Calculated properties

## low-density a-InGaZnO₄ (ρ = 5.24 g/cm³), O atom (neighbours Ga at 1.85 Å (which has 4 O), Ga at 1.85 Å (3 O), In at 2.25 Å (6 O), In at 2.47 Å (6 O); 2.79 Å from the defect) at an O vacancy holding two H (charge 0; as two H on metals; the missing O was bonded to 2 Ga and 1 Zn; nearest metals Ga at 1.9 Å, Zn at 2.1 Å, Ga at 2.2 Å, In at 3.4 Å and Ga at 3.7 Å)
r2SCAN ΔSCF results
remark: not checked against measurements; a learned potential made the glass
XPS chemical shift ΔEb of the O 1s level relative to its mean in the defect-free film: 0.09 eV

## bare (0001)-oriented ruthenium surface, O atom (bonded to 3 Ru of the surface) of the adsorbed product of the step OMe* → O* + CH3* (earlier: OMe is adsorbed alone), surface coverage 0.99 nm⁻²
PBEsol ΔSCF on r2SCAN+rVV10 geometries results
remark: not checked against measurements; the product may have lower forms
core-level O 1s binding-energy shift (relative to O bonded to H and C in gaseous MeOH, after adding the adsorbate-free surface's work function): -3.34 eV

## alpha-quartz SiO2 (P3221), S on O's site next to interstitial O, charge 0, atom: O with 1 Si at 1.63 Å and 1 S at 1.69 Å, 1.7 Å from the defect
HSE06 ΔSCF on r2SCAN geometries results
remark: such values missed their lab check
O 1s XPS chemical shift relative to the defect-free host: -0.06 eV

## bare Mo(110), O atom (in C5MoO5; bonded to C, and to 3 Mo of the surface) of the adsorbed product of the step Mo(CO)6 → Mo(CO)5* + CO*, coverage 0.89 per nm²
RPBE ΔSCF on r2SCAN+rVV10 geometries results
remark: not checked against measurements; the product may have lower forms
O 1s XPS chemical shift (work function of the adsorbate-free surface added) from O bound to C in gas-phase molybdenum hexacarbonyl: -3.35 eV